copper (Fm-3m), adsorbed I* on the (111) facet, (557) vicinal, no reconstruction, ⟨110⟩/{100} steps, terrace width 12.4 Å, I at step sites 7.6 Å apart along the edge, coordination: 2 Cu_edge + 2 Cu_foot + 1 Cu_terrace | RPBE on rescaled PBEsol geometries (remark: not checked against measurements) | energy relative to its best terrace site -0.02 eV